Calculations on Hf/N-terminated HfN(100) with adsorbed Hf(NH)F3 with r2SCAN+rVV10//rev-vdW-DF2 (remark: the same calculation in rev-vdW-DF2 missed its lab check) yield a reaction energy to form it from solid hafnium and gaseous HF, NH3 and H2 of -9.79 eV. With harmonic transition-state theory on optB88-vdW//rev-vdW-DF2, we obtain for the reaction TiF4* → TiF3* + F* on Si-terminated C54-TiSi2(111) precovered with 8.8 Si per nm² (1.36 nm² cell) (remark: the same calculation in rev-vdW-DF2 missed its lab check on clean surfaces' barriers; DFT didn't follow the whole path; the saddle is mainly another motion than the bond's breaking) a log10 of the forward rate constant in s⁻¹ at 200 °C of 6.0, a log10 of the forward rate constant in s⁻¹ at 300 °C of 7.0, a log10 of the forward rate constant in s⁻¹ at 400 °C of 7.7, a log10 of the reverse rate coefficient in s⁻¹ per surface site at 300 °C, for unit coverages of the reacting species of 7.4 and a reactive sticking coefficient at 300 °C (log10) of -5.3. With optB88-vdW//rev-vdW-DF2, we obtain for SiH(CH3)2* → Si(CH3)2* + H* on Cu(111) (remark: not checked against measurements) a surface reaction energy ΔE, each adsorbate in its own cell of 0.17 eV. With RPBE, we obtain for Ni diffusion along the Σ9 (114)[1-10] symmetric tilt grain boundary in bcc W (remark: the same calculation in r2SCAN missed its lab check; may depend on the cell's width) an Arrhenius activation energy for diffusion along [22-1], including any point-defect formation term of 4.21 eV, an activation energy in the easiest direction minus the bulk value of -2.73 eV and a minimum Q_gb plus segregation energy, relative to lattice diffusion of -4.18 eV.